{"compound": "Fe3Co4Si (iron cobalt silicide)", "space_group": "#123", "method": "GGA-PBEsol", "formation energy [eV per atom]": -0.21}
{"compound": "Sb4Se3", "space_group": "#166", "method": "GGA-PBEsol", "remark": "doubtful: it relaxed to a cell whose proportions differ from the given one's by over 8%", "formation energy [eV per atom]": -0.18}
{"compound": "CuPdSSbSe", "space_group": "#36", "method": "BEEF-vdW", "formation energy [eV per atom]": -0.30}
{"compound": "CsY2Br7 (cesium yttrium bromide)", "space_group": "#65", "method": "HSE06 hybrid DFT", "formation energy [eV per atom]": -2.12}
{"compound": "SrCdW2O8", "space_group": "I-4", "method": "TPSS", "formation energy [eV per atom]": -2.17}
{"compound": "Co3Ni5", "space_group": "I-4m2", "method": "MACE-MPA-0 (machine-learned potential)", "formation energy [eV per atom]": 0.00}
{"compound": "Ce2TiO6 (cerium titanium oxide)", "space_group": "#164", "method": "GGA-PBEsol", "formation energy [eV per atom]": -3.22}
{"compound": "Pd-Sn compound Pd5Sn", "space_group": "#12", "method": "DFT-LDA", "remark": "doubtful: it includes the strain energy of another functional's geometry", "formation energy [eV per atom]": -0.34}
{"compound": "Ag-Bi compound Ag4Bi", "space_group": "#12", "method": "r²SCAN+SOC", "formation energy [eV per atom]": 0.10}
{"compound": "AlCu2GaSSe3", "space_group": "#1", "method": "r2SCAN meta-GGA", "formation energy [eV per atom]": -0.71}
{"compound": "CHf4N4Nb", "space_group": "#160", "method": "GGA-PBEsol", "formation energy [eV per atom]": -1.66}
{"compound": "CaH2 (calcium hydride)", "space_group": "#225", "method": "mBEEF", "formation energy [eV per atom]": -0.62, "experimental value": "CaH2 (orthorhombic, Pnma): formation enthalpy -186 kJ/mol"}